Calculated properties

Task: estimate the r2SCAN result for ordered ZrS0.75Se1.25 (No. 156) (cell parameters taken from Pt4S3Se5).
Answer: density of states within about 0.4 eV of the Fermi level 0.104 states/eV per atom

Q: What does PBE give for NbTi2Zr4N7 (No. 166) (under biaxial strain of -0.5% in the (0001) plane)?
A: The density of states within about 0.4 eV of the Fermi level is 0.393 states/eV per atom, the energy relative to the unstrained cell is 0.732 meV/atom and the mean in-plane stress, positive in tension is -2.152 GPa.

Task: estimate the r2SCAN result for Ba4SbNbS8 (No. 12) (uniaxial [010] strain of +2.4%) (remark: doubtful).
Answer: density of states within about 0.4 eV of the Fermi level 0.182 states/eV per atom and energy relative to the unstrained cell 4.745 meV/atom

Task: estimate the LDA result for Nb3AsP2 (Cm) (Cm order with 42% unlike pairs).
Answer: density of states within about 0.4 eV of the Fermi level 0.294 states/eV per atom